DFT results

Compound, Case, Theory, Remark, Result
uncovered (0001) face of cobalt, "Cl atom (bonded to Si, and to Co of the surface) of intact adsorbed SiMe3Cl, 1.19 nm⁻² coverage", RPBE ΔSCF on r2SCAN+rVV10 geometries, "its lab check passed, but had no case like this; at best metastable, as a reacted form is lower", "Cl 2p3/2 binding energy (referenced to the Fermi level, calibrated to one measured line) 199.69 eV"
"hydroxylated monoclinic ZrO2(-111), with 4.5 bridging OH per nm²", "Cl atom (in Cl2HHfO; bonded to Hf, and to Zr of the surface) of the adsorbed product of the step O-HfCl3* + H2O → O-HfCl2(OH)* + HCl (earlier: HfCl4 binds at O-H and loses Cl as HCl), coverage 0.75 per nm²", r2SCAN ΔSCF on r2SCAN+rVV10 geometries, "its lab check passed, but had no case like this; the product may have lower forms", Cl 2p3/2 XPS binding energy referred to the vacuum level of the surface before adsorption and calibrated to a single measured peak 203.54 eV
hydroxylated (0001) surface of hexagonal La2O3 with 10.0 OH groups per nm², "Cl atom (in ClMoO2; bonded to Mo) of the adsorbed product of the step O-H* + MoO2Cl2 → O-MoO2Cl* + HCl, 0.83 nm⁻² coverage", r2SCAN ΔSCF on r2SCAN+rVV10 geometries, "its lab check passed, but had no case like this; one of several forms of this termination; the surface is metastable, as it has a lower form; the product may have lower forms; a little less sure, as it converged slowly", Cl 2p3/2 XPS binding energy referred to the vacuum level of the surface before adsorption and calibrated to a single measured peak 202.35 eV
bare RuAl (110) substrate, "Cl atom (in ClIn; bonded to In, and to Ru of the surface) of reacted InCl3 (split into ClIn (on Ru) and 2 × Cl (on Al and Ru)), 1.00 nm⁻² coverage", PBEsol ΔSCF on r2SCAN+rVV10 geometries, "its lab check passed, but had no case like this; other products may be lower", "Cl 2p3/2 binding energy (referenced to the Fermi level, calibrated to one measured line) 198.25 eV"
α-cristobalite SiO2(101) slab terminated by 2.4 Me3SiO and 2.4 OH groups per nm² of surface, "Cl atom (bonded to Al) of intact adsorbed AlMe2Cl, 0.61 nm⁻² coverage", PBEsol ΔSCF on r2SCAN+rVV10 geometries, "its lab check passed, but had no case like this; one of several forms of this termination", Cl 2p3/2 XPS binding energy referred to the vacuum level of the surface before adsorption and calibrated to a single measured peak 203.23 eV
Si0.5Ge0.5(100)-2×1 with 1 ML of H (one on every dimer atom), "Cl atom (in ClMoO2; bonded to Mo) of the adsorbed product of the step Si-H* + MoO2Cl2 → Si-MoO2Cl* + HCl, 0.82 nm⁻² coverage", PBEsol ΔSCF on r2SCAN+rVV10 geometries, "its lab check passed, but had no case like this; one random arrangement of the alloy; the product may have lower forms; less sure, as electrons probably drifted into a level that the hole pulls down", Cl 2p3/2 XPS binding energy referred to the vacuum level of the surface before adsorption and calibrated to a single measured peak 203.75 eV
"hydroxylated α-Al2O3(0001), with 15.3 bridging OH per nm²", "Cl atom (bonded to Ga; accepting 2 H bonds from O) of intact adsorbed GaCl, coverage 0.73 per nm²", r2SCAN ΔSCF on r2SCAN+rVV10 geometries, "its lab check passed, but had no case like this; partly dissociated, with a bond stretched by over 18%", Cl 2p3/2 XPS binding energy referred to the vacuum level of the surface before adsorption and calibrated to a single measured peak 201.66 eV
"NiSi(010) (clean surface, Pnma indexing, b = shortest axis)", "Cl atom (bonded to Ta; Cl-Ta 2.27 Å) of intact adsorbed TaCl5, 0.89 nm⁻² coverage", r2SCAN ΔSCF on r2SCAN+rVV10 geometries, "its lab check passed, but had no case like this; the thin slab distorts; the surface is metastable, as it has a lower form; at best metastable, as a reacted form is lower", "Cl 2p3/2 binding energy (referenced to the Fermi level, calibrated to one measured line) 198.95 eV"